DFT results

With r²SCAN, we obtain for a freestanding 0.92-nm-diameter nanowire oriented along the [100] direction of tetragonal Al3Ru2 [I4/mmm, No. 139] (15-atom Al9Ru6 repeat unit, competing spin configuration, largest moment 0.12 μB, sum of moments 0.2 μB) a ΔE per 15-atom cell with respect to the non-spin-polarized state of -0.003 eV.